[DFT (r2SCAN)] paramelaconite (Cu4O3), sulfur substituting for copper (SCu) (2-fold site), 1 in 16: density of states within about 0.4 eV of the Fermi level = 0.298 states/eV per atom, spin polarisation near the Fermi level = 22.04 %, net spin moment of the cell = 7 μB, largest spin moment on one atom = 0.625 μB
[HISS] Nb4W3Mo4 (space group C2/m), (110) face, 13.3 Å film: computed band gap = 0.00 eV
[DFT (PBEsol)] UPd5Al2 (space group I4/mmm), tin substituting for aluminum (SnAl), 25% Sn: lattice constant a = 4.161 Å, lattice constant c = 14.86 Å, mean distance from the doped site to its 12 nearest neighbours = 2.784 Å, change in volume per atom = 2.929 %
[DFT (PBEsol)] GdCd3 (space group P63/mmc), (0001) face, 4.9 Å film: surface energy = 0.91 J/m2